DFT results

r2SCAN predicts that a (11-20) film of Pt2PdTe6 (about 10 Å thick ({10-10} on the underlying hexagonal axes)) has an electron work function of 4.96 eV.